DFT results

With r2SCAN meta-GGA, we obtain for F_O-F_O in monoclinic HfO2 (P2_1/c, No. 14) (ground-state structure at each charge state q) (remark: the supercell may bias an open shell's anisotropy; not checked against measurements) a lowest of the three principal elastic dipole components, charge -1, Fermi level pinned to the VBM (positive = lattice dilation) of -5.8 eV, an intermediate principal value of the elastic dipole tensor (positive = expansive) for charge state -1, Fermi level at the VBM of 2.0 eV and a maximum eigenvalue of the elastic dipole tensor Pij for q = -1 and EF = E_VBM (positive = expansive) of 3.2 eV.
With HSE06 hybrid DFT, we obtain for Co_Si in 4H-SiC (ground-state structure at each charge state q) (remark: not checked against measurements) a lowest principal elastic dipole moment at charge 0 (positive sign: defect expands the lattice) of -0.9 eV, an intermediate eigenvalue of the elastic dipole tensor in charge state 0 (positive for lattice expansion) of -0.9 eV and a largest principal value of the elastic dipole tensor in charge state 0 (positive for lattice expansion) of 8.2 eV.